{"compound": "Mo", "space_group": "Im-3m, cubic", "system": "H_i-O_i defect pair, 108-site supercell", "method": "PBEsol on rescaled r2SCAN geometries", "remark": "not checked against measurements; only an order of magnitude, with no vibrational entropy", "equilibrium log₁₀[c_pair/(c1 c2)] in dilute solution at 100 °C (c1 and c2 for unpaired atoms, all concentrations per host atom)": 3.1, "equilibrium log₁₀[c_pair/(c1 c2)] in dilute solution at 400 °C (c1 and c2 for unpaired atoms, all concentrations per host atom)": 2.0}
{"compound": "Rh", "space_group": "Fm-3m", "system": "C-O pair (interstitial C and interstitial O), 108-site supercell", "method": "PBEsol on rescaled r2SCAN geometries", "remark": "not checked against measurements; may not be converged with the cell's size; only an order of magnitude, with no vibrational entropy", "equilibrium log₁₀[c_pair/(c1 c2)] in dilute solution at 100 °C (c1 and c2 for unpaired atoms, all concentrations per host atom)": 1.4, "equilibrium log₁₀[c_pair/(c1 c2)] in dilute solution at 400 °C (c1 and c2 for unpaired atoms, all concentrations per host atom)": 1.3}
{"compound": "Cu", "space_group": "Fm-3m, cubic", "system": "Mo_Cu–Ti_Cu defect pair, 108-site supercell", "method": "RPBE on rescaled r2SCAN geometries", "remark": "not checked against measurements; the interaction reaches far, so further shells and periodic images may matter; only an order of magnitude, with no vibrational entropy", "equilibrium log₁₀[c_pair/(c1 c2)] in dilute solution at 100 °C (c1 and c2 for unpaired atoms, all concentrations per host atom)": 8.1, "equilibrium log₁₀[c_pair/(c1 c2)] in dilute solution at 400 °C (c1 and c2 for unpaired atoms, all concentrations per host atom)": 5.0}